Calculated properties

the reaction Ru(acac)2(CO)2* → Ru(acac)(CO)2* + acac* on Al-terminated RuAl(100) precovered with 2.5 CH3 per nm², 1.61 nm² cell, acac: acetylacetonate
functional: optB88-vdW//rev-vdW-DF2
remark: the same calculation in rev-vdW-DF2 missed its lab check on clean surfaces' barriers; any barrier to entering the layer is left out
E_a,app (from the gas-phase reactant): -3.87 eV

the reaction CH3CH2OH* → CH3CH2O* + H* on Mo(110) precovered with 4.5 N(CH3)2 per nm², 1.12 nm² cell
functional: rev-vdW-DF2
remark: this method missed its lab check on clean surfaces' barriers; the layer rearranges into a higher form than its reference, and a lower one may exist; it binds differently on the clean surface
transition-state destabilization relative to the clean surface, both energies referenced to the gas (positive = less stable): 0.63 eV

vanadium in place of silicon close to where SiO2 meets the polar surfaces of the 4H polytype of SiC, 1.3 Å from the SiO2/4H-SiC(000-1) interface (C face, interface 2), on the SiC side, site bonded to 4 C
functional: HISS
remark: one site in one model; one charge is only metastable; includes a wider rearrangement of the stack; not converged with the cell's size
E_t − E_v (-1/-2), 4H-SiC: 4.23 eV
E_t − E_v (-1/-3), 4H-SiC: 3.87 eV

fluorinated wurtzite ZnO(10-10), with 11.9 F per nm², reaction Zn(acnac)* + F* + Hacnac(g) → Zn(acnac)2* + HF(g) (acnac = 4-iminopent-2-en-2-olate) at a top Zn atom (originally bonded to 4 F and 1 O), 1.34 nm² cell
functional: ωB97M-V//r2SCAN+rVV10
remark: not checked against measurements; the surface is metastable, as it has a lower form
reaction energy for uptake of the ligand: -0.67 eV

amorphous indium zinc oxide with an atomic In:Zn ratio of 1:3, Zn atom (bonded to 4 O; 1.51 Å from the defect) at an O vacancy (charge +2; the missing O was bonded to 4 Zn; nearest metals Zn at 1.5 Å, Zn at 1.9 Å, Zn at 2.8 Å, Zn at 2.9 Å and Zn at 3.0 Å)
functional: r2SCAN
remark: not checked against measurements; a learned potential made the glass; includes a lasting rearrangement of the glass; without the cell's charged background, about 0.2 eV higher per unit of positive charge; with the core hole its sign may differ
Zn 1s binding energy shift without final-state effects, relative to the Zn average in the defect-free film: 0.55 eV
defect-induced initial-state shift in the Zn 1s binding energy of the same atom: 0.44 eV

Ti_Al substitutional defect in the Σ11(113)[1-10] STGB of AuCu3-type Al3Sc, 1.11 nm² per solute atom
functional: PBEsol
remark: not checked against measurements
Δ(2γ_int) per solute atom in the Rice-Wang model, solute at its most stable site on either fracture surface (negative = embrittling): 0.14 eV

gas-phase abstraction Pt(CH3)2(cod) + Br → Pt(CH2)(CH3)(cod) + HBr, cod: 1,5-cyclooctadiene
functional: ωB97M-V//ωB97X-D3(BJ)
remark: this method missed its lab check on activation energies; the saddle lies below the separated products
Δ‡H at 298 K (doublet PES, referenced to separated reactants): 15.1 kJ mol⁻¹

amorphous In-Ga-Zn oxide (In:Ga:Zn = 2:3:1), O atom (bonded to 1 In and 2 Ga; to 1 In, 2 Ga and 1 Zn without the defect; 2.62 Å from the defect) at an O vacancy with one H 6.0 Å away (charge -1; as H on metal; the missing O was bonded to 1 In and 2 Ga; the metals nearest to the vacant site are In at 2.0 Å, Zn at 2.3 Å, Ga at 2.5 Å, Ga at 3.0 Å and In at 3.1 Å)
functional: r2SCAN
remark: not checked against measurements; a learned potential made the glass; it may ionize in a larger cell; metals trap two of the electrons, and in HSE06 such forms are almost never as stable as charge +1; without the cell's charged background, about 0.2 eV higher per unit of positive charge; with the core hole its sign may differ
O 1s binding energy shift without final-state effects, relative to the O average in the defect-free film: 0.39 eV
defect-induced initial-state shift in the O 1s binding energy of the same atom: -0.62 eV

the gas-phase ion-pair formation e⁻ + PMe2(OiPr) → PMe(OiPr)⁺ + CH3⁻ + e⁻
functional: CCSD(T)//ωB97X-D3(BJ)
remark: not checked against measurements
thermochemical threshold at 0 K: 9.87 eV

hydrogen-terminated diamond(111), one H atom per top C, etch step (*C)3CH + F(g) → (*C)3C• + HF(g) (F• taking H), 0.88 nm² supercell
functional: RPBE//r2SCAN+rVV10
remark: r2SCAN+rVV10 missed its lab check on barriers; no saddle was found; semilocal DFT tends to lower or remove radicals' barriers
E_a,overall (largest rise from any state to a later one, incl. desorption): 0.24 eV

a free-standing (100) film of 7 cation layers cut from antipolar orthorhombic (Pbca) ZrO2, indexed on a 10.1 × 5.3 × 5.1 Å cell, bare
functional: LDA on r2SCAN+rVV10 geometries
remark: not checked against measurements
unsigned vacuum potential jump ΔV_vac between opposite faces: 0.18 eV

Ga2O3 in the amorphous phase, Ga atom (bonded to 5 O at 1.87 to 2.04 Å), pristine, quenched model 8
functional: LAK on r2SCAN geometries
remark: such values missed their lab check; a learned potential made the glass; the sign means little, as η is near 1
NQCC C_Q for Ga-71: 8.1 MHz

wurtzite AlN (P63mc), vacancy of Al next to a vacancy of N, net spin 1 μB at charge +3 and 0 μB at charge +2, in a metastable form at charge +2
functional: HSE06
remark: the spin is unsure; may be a broken-symmetry spin state; such energies were too low in their lab check
E_em for electron capture at q = +3 (vertical, if radiative): 4.52 eV
vertical photoionization energy for hole emission from charge state +3: 1.08 eV

TiTaN2 (#141), Bi substitutional on Ti (Bi_Ti), ordered phase of the alloy
functional: RPBE on r2SCAN geometries
remark: not checked against measurements
dissolution energy of Bi with elemental bulk Bi and Ti as reference states: 8.41 eV

clean GaAs(110), reaction H2Se(g) → SeH* + H* (dissociative adsorption; SeH goes to the Ga atom and H to the As atom) at two bonded surface atoms (bare Ga and bare As), 1.35 nm² cell
functional: transition-state theory on HSE06-D3(BJ)//r2SCAN+rVV10
remark: r2SCAN+rVV10 missed its lab check on barriers
log₁₀ of the rate of crossing the barrier from the gas, per free site, in s⁻¹, at p = 1 Torr and T = 400 °C: 3.5
log₁₀ of the rate of crossing the barrier from the gas, per free site, in s⁻¹, at p = 1 Torr and T = 550 °C: 3.3
log₁₀ of the rate of crossing the barrier from the gas, per free site, in s⁻¹, at p = 1 Torr and T = 700 °C: 3.2
log10 of the rate constant in s⁻¹ from the adsorbed state at 400 °C: 7.0
log10 of the rate constant in s⁻¹ from the adsorbed state at 550 °C: 8.1
log10 of the rate constant in s⁻¹ from the adsorbed state at 700 °C: 8.9

HCOOH adsorbed on Ir(111) precovered with 2.5 Me-amd per nm², 1.61 nm² cell, Me-amd: N,N'-dimethylacetamidinate
functional: RPBE//rev-vdW-DF2
remark: the same calculation in rev-vdW-DF2 missed its lab check on clean surfaces; the clean surface's cell may differ in width; it binds differently on the clean surface
ΔE_ads relative to the clean surface (positive = weaker adsorption): -0.29 eV

N on O's site with added H near the interface of amorphous Al2O3 on amorphous InGaZn4O7, 0.3 Å into the amorphous Al2O3 from interface 1
functional: HSE06
remark: one site in one model; a metastable level; the glass itself may hold the carrier; this method missed its lab check
ε(+2/+1) − E_VBM, a-InGaZn4O7: 0.96 eV
ε(+1/0) − E_VBM, a-InGaZn4O7: 0.89 eV

bare θ-TaN(0001), ending in Ta, surface Ta atom (bonded to 3 N, and to O of the adsorbate; level with the adsorbate-free surface's top heavy atom; one of 3 alike) beside reacted iPrOH (split into C3H7O (on Ta) and H (on Ta)), adsorbed at a surface density of 1.12 × 10¹⁴ per cm²
functional: RPBE ΔSCF on r2SCAN+rVV10 geometries
remark: its lab check passed, but had no case like this; the surface is metastable, as it has a lower form; other products may be lower
ΔE_B(Ta 4f7/2) relative to the substrate line: -0.52 eV

pristine Ta(110), Si atom (in ClH2Si; bonded to 2 H and Cl, and to 3 Ta of the surface) of the adsorbed product of the step SiH2Cl2 → SiH2Cl* + Cl*, adsorbed at a surface density of 0.81 × 10¹⁴ per cm²
functional: r2SCAN ΔSCF on r2SCAN+rVV10 geometries
remark: its lab check passed, but had no case like this; the product may have lower forms
Si 2p3/2 binding energy (referenced to the Fermi level, calibrated to one measured line): 100.08 eV

amorphous InGaZnO4, In atom (neighbours O at 2.09, 2.12, 2.13 and 2.24 Å; H at 2.12 Å; nearest metal Ga at 3.27 Å; 2.12 Å from the defect) at an O vacancy holding one H (charge 0; as H on metal; the missing O was bonded to 3 In and 1 Zn; nearest metals Zn at 1.8 Å, In at 1.9 Å, In at 2.3 Å, In at 2.3 Å and Ga at 3.5 Å)
functional: r2SCAN
remark: a learned potential made the glass; it may ionize in a larger cell; this form is never the stable one in HSE06
N_s↑ − N_s↓ in the atom's PAW sphere: 0.011 electrons
l = 1 projected spin population in the atom's PAW augmentation sphere: 0.014 electrons
local d spin magnetization in the PAW sphere: 0.004 electrons

gaseous Sn(acac), name: (acetylacetonato)tin
functional: binary-encounter-Bethe (BEB) theory on G0W0 levels//ωB97X-D3(BJ)
remark: not checked against measurements
total electron-impact ionization cross section Q_ion(8 eV): 0.789 Å²
total electron-impact ionization cross section Q_ion(10 eV): 1.55 Å²
total electron-impact ionization cross section Q_ion(12 eV): 2.69 Å²
total electron-impact ionization cross section Q_ion(15 eV): 4.65 Å²
total electron-impact ionization cross section Q_ion(20 eV): 8.83 Å²
total electron-impact ionization cross section Q_ion(30 eV): 14.7 Å²

free-standing (0001) film of hexagonal La2O3, space group P-3m1, 6 cation layers thick, indexed on a 3.9 × 3.9 × 6.1 Å cell, 2×2 supercell, clean, 1 Al substituting for La per 53 Å² cell in the outermost cation layer
functional: one-shot HSE06 on r2SCAN+rVV10 orbitals and geometries
remark: the same calculation in r2SCAN+rVV10 missed its lab check; includes a lasting rearrangement of the host
Al segregation energy ΔE_seg (mid-film reference, negative when energetically preferred): -0.618 eV per Al

Si-N bond-breaking reaction in wet etching of silicon nitride (modeled as a Si(NH2)2(OH)-N(SiH3)2 cluster) by aqueous OH⁻ with N(CH3)4⁺, extra explicit H2O: 3, etchant: 1 mol/L, preassociated, mechanism: associative
functional: LC-ωPBE-D3(BJ)/SMD//B3LYP-D4
remark: this method missed its lab check; the change with temperature is unreliable; ωB97M-V's Si-N barriers are far below those from measured etch rates
log10 of the pseudo-first-order Eyring rate constant per bond in s⁻¹ at 80 °C and 1 mol/L preassociated etchant: 2.2

bare Re(0001), ordered monolayer of the thiol C18H38S (R-SH → RS* + ½ H2, R = octadecyl), 3.81 molecules per nm², 1 per cell
functional: rev-vdW-DF2
remark: not checked against measurements
average reaction energy per adsorbate (uncoated surface and gas as reference, negative = favourable): -3.55 eV
ΔE_rxn per unit area (vs uncoated surface + gas, negative if exothermic): -13.5 eV/nm²
surface work function prior to functionalisation: 5.33 eV

a shorted capacitor of polar (Pca21) HfO2 (001) between W(110) electrodes, 8 cation planes thick, bcc W strained to fit the film, abrupt single-domain model, polarization counted from cubic fluorite, with 1/2 O added for each outermost cation at its top interface, polarized toward the top interface
functional: TASK on r2SCAN+rVV10 geometries
remark: not checked against measurements
change in electron barrier height at the top interface relative to the stoichiometric interface: -0.23 eV

W on Si's site near the interface of SiO2 on Si(001) (model 3), 1.4 Å into the amorphous SiO2 from interface 2, at a site bonded to 4 O, Fermi level at the VBM of Si, against bcc W and Si
functional: HSE06
remark: one site in one model; a lower electronic state wasn't relaxed; not converged with the cell's size; a hybrid's energy for a metal is a doubtful reference; not checked against measurements
formation energy, charge state +2: 5.52 eV

cleavage of the Ta–O bond by aqueous HF2⁻ in the TaO(OH)2-OTaO(OH)2 cluster model of Ta2O5, no extra explicit waters, [etchant] = 1 mol/L, route where the incoming group first coordinates the metal
functional: ωB97M-V/SMD//B3LYP-D4
remark: this method missed its lab check; no saddle was found, so a constrained structure stands in for it; includes the metal's uptake of water; the metal may hold too few waters; with so few waters the separated reactants lie too high, so the etchant seems too reactive; forms with a further bridge, which can be much lower, were left out
Gibbs free energy of TS3 (Ta-O bond cleavage) relative to the separated reactants at 25 °C: -63.5 kJ mol⁻¹

H-passivated Si(110) (one H per top-layer Si) after substitution of F for H at 7.2 nm⁻², recoil ejection of SiF from the surface, SiF with 3 Si-Si bonds to the surface given a translational kick straight out along the normal, its Si starting 1.33 Å under the highest atom, in a 1.25 nm² cell at 0 K
functional: RPBE on r2SCAN geometries
remark: the same calculation in r2SCAN missed its lab check on differences between elements' cohesive energies
ΔE for removal of neutral SiF to infinity (all atoms frozen): 5.64 eV

amorphous indium gallium oxide with an atomic In:Ga ratio of 3:1, O atom (bonded to 3 In and 1 Ga; 3.09 Å from the defect) at an O vacancy (charge 0; the missing O was bonded to 2 In and 1 Ga; nearest metals In at 1.6 Å, Ga at 1.6 Å, In at 2.3 Å, In at 3.2 Å and Ga at 3.5 Å)
functional: HSE06 on r2SCAN geometries
remark: such values missed their lab check; a learned potential made the glass; the sign means little, as η is near 1
¹⁷O C_Q: -1.51 MHz

amorphous 2:1:1 indium-gallium-zinc oxide, In atom (with a share of the trapped electrons; neighbours O at 2.13, 2.18, 2.23 and 2.28 Å; H at 2.10 Å; nearest metal In at 3.02 Å; 1.98 Å from the defect) at an O vacancy holding one H (charge -1; as H on metal; the missing O was bonded to 2 In and 1 Ga; nearest metals In at 2.0 Å, In at 2.1 Å, Ga at 2.1 Å, Zn at 2.7 Å and Zn at 3.2 Å)
functional: HSE06 ΔSCF on r2SCAN geometries
remark: not checked against measurements; a learned potential made the glass; it may ionize in a larger cell; metals trap two of the electrons, and in HSE06 such forms are almost never as stable as charge +1; without the cell's charged background, about 0.2 eV higher per unit of positive charge
indium 3d core-level binding energy minus its mean value in the film without defects: -0.38 eV

hydroxylated hexagonal La2O3(0001) at a coverage of 10.0 OH per nm², reaction O-H* + O-AlMe(OiPr)* → (O)2Al(OiPr)* + CH4 (later ligand exchange; following O-H* + AlMe2(OiPr) → O-AlMe(OiPr)* + CH4; the grafted Al is bonded to one O and one OH of the surface), 1.20 nm² supercell
functional: r2SCAN+rVV10
remark: may be largely strain
zero-point energy correction to the reaction energy to the separated products: -0.04 eV

gas-phase dissociative ionization e⁻ + Ti(OMe)4(NHMe2) → Ti(OMe)4⁺ + HNMe2 + 2 e⁻
functional: r2SCAN-D4//ωB97X-D3(BJ)
remark: not checked against measurements
thermochemical threshold at 0 K: 9.16 eV